DFT results

| Formula | Space group | Case | Functional | Remark | Result |
|---|---|---|---|---|---|
| Zn₃AsBr₂I | Pm, #6 | neutral Zn vacancy defect (next to 1 As and 3 Br), 28-atom supercell, referenced to the pure elements | DFT (LDA) | doubtful: it includes the strain energy of another functional's geometry | defect formation enthalpy ΔHf 2.53 eV |
| Co₂TaTi | P4/mmm, #123 | neutral Ti on the Ta site, 32-atom supercell, referenced to the pure elements | MACE-MPA-0 (machine-learned potential) | - | defect formation enthalpy ΔHf -0.30 eV |
| Ti2Mo4Si5 | C2/c | neutral Mo vacancy (8-fold site), 44-atom cell | DFT-HSE06 | - | mean density of states in a window of roughly ±0.4 eV centred on EF 0.382 states/eV per atom |
| Ag₃AuPt₂(0001) surface | P3̄m1, #164 | 14.1 Å thick film | vdW-DF-cx | doubtful: it includes the strain energy of another functional's geometry | γ_surf 1.46 J m-2 |
| η-Mn₃N₂(110) surface | - | 7.9 Å thick film | PBEsol+DMFT | not the ground state | calculated bandgap energy 0.00 eV |
| Sc2CoIn | P4/mmm | (110) surface, 8.9 Å film | DFT-PBEsol | - | γ_surf 1.37 J m-2 |
| Ta₂HfSi₂ | P4/mbm, #127 | neutral Hf vacancy defect, calculated in a cell of 30 atoms | DFT-PBEsol | - | mean density of states in a window of roughly ±0.4 eV centred on EF 0.356 states/eV per atom |
| Ga₃FeLa₃Ge₂ | P31m, #157 | neutral interstitial H, 27-atom supercell, referenced to the pure elements | DFT-r2SCAN | doubtful: the cells may be in different spin or electronic states, so their differences needn't come from the stated change | defect formation enthalpy ΔHf -0.97 eV |
| Y6TaNbO14 | C2 | - | WC | doubtful: it includes the strain energy of another functional's geometry | energy relative to the composition-weighted average of Y₃TaO₇ and Y₃NbO₇ in their C2221 forms -0.008 meV atom⁻¹ |
| MnCoB2 | Pmc21 | - | DFT-r2SCAN | - | mean density of states in a window of roughly ±0.4 eV centred on EF 0.468 states/eV per atom; spin polarization near EF -40.86 %; maximum spin magnetic moment on a single atom 2.284 μ_B |
| RuIn3 | - | (100) film, about 10 Å thick, with Ga for the outermost In | HISS | - | calculated bandgap energy 0.00 eV |
| Ga₂B₅N₆As | Cm, #8 | neutral N vacancy defect (site 5 of 6), calculated in a cell of 42 atoms | DFT-HSE06 | doubtful | calculated width of the largest electronic gap close to EF 0.674 eV |
| CoFePdNi | P2/m | - | DFT-HSE06 | - | calculated bandgap energy 0.00 eV |
| CdAg₂P₂S₆ | - | neutral P on the S site in a sheet, calculated in a cell of 33 atoms | DFT-HSE06 | - | calculated width of the largest electronic gap close to EF 1.517 eV; calculated highest occupied to lowest unoccupied eigenvalue gap 1.111 eV; total magnetization of the cell 1 μ_B; maximum spin magnetic moment on a single atom 0.365 μ_B |
| WMoGe4 | Cmmm | (010) surface, 4.1 Å film | DFT-r2SCAN | - | γ_surf 1.55 J m-2 |
| Pd5Au2Cu | Pbam | neutral Au-on-Cu antisite, 32-atom cell | HISS | - | mean density of states in a window of roughly ±0.4 eV centred on EF 0.481 states/eV per atom |